1. Si hopping along Si⁰-Si¹⁺-O at a Si(111)/SiO2 interface, model A (entry 34: Si-Si 2.35 Å, Si-O-Si 139°): PET-MAD (a learned potential) formation energy relative to the atom in crystalline Si 4.10 eV, energy change in the hop -0.961 eV